Calculated properties

ordered SrPdSi0.5Ge2.5 (#38) / TPSS (remark: doubtful: it includes the strain energy of another functional's geometry) / ΔH_mix relative to SrPdSi3 (I4mm) and SrPdGe3 (I4mm): 3.073 meV atom⁻¹
ordered SrPdSi1.5Ge1.5 (#5) / MS-PBEl (remark: doubtful: it includes the strain energy of another functional's geometry) / ΔH_mix relative to SrPdSi3 (I4mm) and SrPdGe3 (I4mm): 9.707 meV atom⁻¹